Computed values

Crystal; Space group; Case; Functional; Remark; Result; measured
YVO4; C2/c; -; GGA-PBEsol; doubtful: it relaxed to a cell whose proportions differ from the given one's by over 8%; "calculated largest gap near E_F 2.803 eV; calculated electronic gap between occupied and empty levels 2.803 eV"; YVO4 (I41/amd): band gap = 3.7 eV (host lattice of activated phosphor)
ScPtSn; P63mc; (11-20) surface, 9.0 Å film; r²SCAN; -; average DOS within approximately ±0.2 eV of the Fermi level 0.614 states/eV per atom; -
trigonal K6O2Se; P-31m; -; MACE-MPA-0 (machine-learned potential); -; bulk modulus B_0 14 GPa; -
triclinic Sc-Ir compound Sc5Ir3; P-1; Ti replacing Sc (site 2 of 3), 1 in every 20 substituted; GGA-PBEsol; -; average DOS within approximately ±0.4 eV of the Fermi level 0.789 states/eV per atom; -
monoclinic Sr-Ca compound Sr5Ca2(001) surface; C2/c; d_slab = 10.6 Å; r²SCAN; doubtful; average DOS within approximately ±0.2 eV of the Fermi level 1.417 states/eV per atom; -
monoclinic CuBSSe; Cc; -; GGA-PBEsol; -; calculated electronic band gap 1.28 eV; -
orthorhombic Mn-Rh-Cd-In compound MnRh6Cd4In; Amm2; -; PET-OMat-S (machine-learned potential); -; "transverse elastic wave velocity in the polycrystal 2.187 km s⁻¹; Θ_D (elastic) 287.9 K"; -
Ta4NbMo2; Cmmm; -; HSE; -; calculated electronic band gap 0.00 eV; -